Calculated properties

r²SCAN predicts that triclinic ScNbO3 (space group #1) has an energy above competing phases of -3 meV/atom.
r2SCAN+rVV10 gives CuTiS2 (space group C2/m) a density of 4.50 g/cm³, an energy above competing phases of 76 meV/atom, a cohesive energy of 4.93 eV/atom and a states at Fermi level of 0.48 per eV per atom.
HSE06 gives tetragonal Na4CdOF4 (space group #139) a calculated least direct gap of 4.25 eV and a calculated band gap with spin-orbit coupling of 2.16 eV.
r²SCAN predicts that monoclinic TiVN2 (space group #13) has a bulk modulus of 265 GPa.
PBE0 predicts that rhombohedral BaHf(BO3)2 (space group #167) has a calculated least direct gap of 7.47 eV, a calculated band gap with spin-orbit coupling of 7.46 eV, a density of 5.49 g/cm³ and an energy above competing phases of -36 meV/atom.
AFQMC on cohesion (with the RPA's size correction) predicts that orthorhombic LiPN2 (space group #33) has a cohesive energy by AFQMC of 4.66 eV per atom and a share of the cohesive energy that comes from correlation of 45 %.
r2SCAN+U gives CuAuCrO5 (space group P-1) a volume of 13.3 Å³ per atom.
As measured, SiO2 (amorphous) has an ionisation energy of 9.4 eV. r²SCAN predicts that the (10-11) surface plane of low quartz (silica) has an ionization potential of 8.31 eV.
r²SCAN predicts that the (211) surface plane of triclinic Bi2RuO6 (space group #2) has a surface energy of 0.76 J/m².
r2SCAN+U predicts that rhombohedral MgIn2GeO6 (space group #146) has a formation energy of -2.15 eV per atom.
r²SCAN gives monoclinic Y2Ti2Si3 (space group #15) a largest atomic moment of 0.90 μB, a magnetisation of 0.16 T, a size of the spin polarisation at Fermi level of 5 % and a lead of parallel spins over the best other order of 4 meV per magnetic atom.
r²SCAN predicts that VCrGe2 (space group Pbam) has a density of 7.03 g/cm³, an energy above competing phases of 97 meV/atom, a cohesive energy of 4.06 eV/atom and a states at Fermi level of 0.43 per eV per atom.